First-principles data

We ran PBEsol on PtZn5Co3 (Imm2) and found that its mass per unit volume is 10.43 g/cm^3, its average nearest-neighbor distance is 2.538 Å, its unit cell dimension a is 3.694 Å, its cell length b is 7.728 Å, its c is 7.794 Å and its mean interatomic distance between zinc and its 12 nearest neighbouring atoms is 2.595 Å.
When CsRbIn2As2O (Cm) is calculated with r2SCAN, the mass per unit volume is 5.000 g/cm^3, the average nearest-neighbor distance is 2.572 Å, the unit cell dimension a is 13.15 Å, the cell length b is 4.337 Å, the c is 8.326 Å and the lattice angle β of the conventional cell is 120.8 °.
We ran PBEsol on orthorhombic PbCdSn₂S₄ (Imma) and found that its mass per unit volume is 6.120 g/cm^3, its average nearest-neighbor distance is 2.822 Å, its unit cell dimension a is 8.054 Å, its cell length b is 8.087 Å, its c is 11.42 Å and its mean interatomic distance between sulfur and its 6 nearest neighbouring atoms is 2.855 Å.
We ran r2SCAN on monoclinic BaSr₅In₂Ga₂Sn₄ (C2) and found that its mass per unit volume is 5.047 g/cm^3, its average nearest-neighbor distance is 3.015 Å, its unit cell dimension a is 6.790 Å, its cell length b is 20.34 Å, its c is 6.789 Å and its lattice angle β of the conventional cell is 95.07 °.
We ran r2SCAN on Hf12TeS3 (P1) and found that its mass per unit volume is 12.51 g/cm^3, its average nearest-neighbor distance is 2.679 Å, its unit cell dimension a is 5.274 Å, its cell length b is 8.090 Å, its c is 8.187 Å and its mean interatomic distance between tellurium and its 9 nearest neighbouring atoms is 2.875 Å.
We ran HSE06 on monoclinic Ag₄SnSiS₂Te₄ (Cm) and found that its mass per unit volume is 5.557 g/cm^3, its average nearest-neighbor distance is 2.496 Å, its unit cell dimension a is 7.467 Å, its cell length b is 13.38 Å, its c is 6.899 Å and its lattice angle β of the conventional cell is 91.74 °.
We ran PBEsol on LiCd2La3Pd3 (Amm2) and found that its mass per unit volume is 7.882 g/cm^3, its average nearest-neighbor distance is 2.878 Å, its unit cell dimension a is 4.125 Å, its cell length b is 13.15 Å, its c is 7.519 Å and its mean interatomic distance between lithium and its 6 nearest neighbouring atoms is 2.898 Å.
When Ca6Si2SO (C2/m) is calculated with r2SCAN, the mass per unit volume is 2.345 g/cm^3, the average nearest-neighbor distance is 2.547 Å, the unit cell dimension a is 12.07 Å, the cell length b is 6.933 Å, the c is 7.047 Å and the lattice angle β of the conventional cell is 124.1 °.
We ran r2SCAN on Nb3VMo2Si2 (Pmm2) and found that its mass per unit volume is 7.867 g/cm^3, its average nearest-neighbor distance is 2.535 Å, its unit cell dimension a is 4.970 Å, its cell length b is 4.992 Å, its c is 4.915 Å and its mean interatomic distance between vanadium and its 14 nearest neighbouring atoms is 2.880 Å.
We ran r2SCAN on orthorhombic Ag₅AuCu₁₀ (Immm) and found that its mass per unit volume is 10.36 g/cm^3, its average nearest-neighbor distance is 2.639 Å, its unit cell dimension a is 7.474 Å, its cell length b is 7.635 Å, its c is 7.707 Å and its mean interatomic distance between gold and its 12 nearest neighbouring atoms is 2.714 Å.
When cubic Ag₆ZnO₈ (Fm3̄m) is calculated with r2SCAN, the mass per unit volume is 5.992 g/cm^3, the average nearest-neighbor distance is 2.075 Å, the unit cell dimension a is 9.767 Å and the mean interatomic distance between silver and its 4 nearest neighbouring atoms is 2.058 Å.
We ran r2SCAN on hexagonal RuPb₈ (P6̄2m) and found that its mass per unit volume is 11.35 g/cm^3, its average nearest-neighbor distance is 3.106 Å, its unit cell dimension a is 9.124 Å, its c is 3.569 Å and its mean shortest distance from Pb to any other atom is 3.139 Å.
We ran HSE06 on Lu3ScC2F4 (Cm) and found that its mass per unit volume is 8.171 g/cm^3, its average nearest-neighbor distance is 2.290 Å, its unit cell dimension a is 14.25 Å, its cell length b is 3.490 Å, its c is 6.041 Å and its lattice angle β of the conventional cell is 115.0 °.
When LiAgCuTaTe4 (P222) is calculated with PBEsol, the mass per unit volume is 6.062 g/cm^3, the average nearest-neighbor distance is 2.617 Å, the unit cell dimension a is 5.893 Å, the cell length b is 6.185 Å, the c is 6.536 Å and the mean interatomic distance between silver and its 4 nearest neighbouring atoms is 2.739 Å.
When Pd7Sn4Pb4 (Pm) is calculated with r2SCAN, the mass per unit volume is 10.66 g/cm^3, the average nearest-neighbor distance is 2.753 Å, the unit cell dimension a is 5.703 Å, the cell length b is 4.243 Å, the c is 13.49 Å and the lattice angle β of the conventional cell is 102.2 °.
When monoclinic Bi₃TeS₃ (Cm) is calculated with r²SCAN+D3(BJ), the mass per unit volume is 7.251 g/cm^3, the average nearest-neighbor distance is 2.857 Å, the mean interatomic distance between tellurium and its 3 nearest neighbouring atoms is 3.003 Å and the mean interatomic distance between sulfur and its 3 nearest neighbouring atoms is 2.835 Å.